Computed values

sulfur at the (10-13)[1-210] symmetric tilt grain boundary in hcp ruthenium, area per solute atom of 0.67 nm² | DFT (r2SCAN) (remark: this method missed its lab check) | segregation energy from a substitutional site in bulk Ru (negative if bound) (most stable site) -1.39 eV
Pd at the coincidence interface of Ru(0001) with β-Si<sub>3</sub>N<sub>4</sub>(0001), on the most loosely packed Ru site, 1.58 nm²/solute, 25:3 matched surface cells, rotated 30°, Si<sub>3</sub>N<sub>4</sub> strained by 2.6%/2.6% | DFT (r2SCAN) (remark: not checked against measurements; an idealized interface, with no sites tried inside the Si3N4) | segregation energy from a substitutional site in bulk Ru (negative if bound) -0.87 eV
F at the coincidence interface of Ru(0001) with Si-terminated 3C-SiC(111), substituting for Ru 0.3 Å from the interface plane, one solute atom per 0.76 nm², matched at 4:3 surface cells, rotated by 30°, SiC strained by 1.4% and 1.4% | DFT (r2SCAN) (remark: not checked against measurements; an idealized interface, with no sites tried inside the SiC; the solute relaxes over 1 Å off that site) | segregation energy from a substitutional site in bulk Ru (negative if bound) -3.04 eV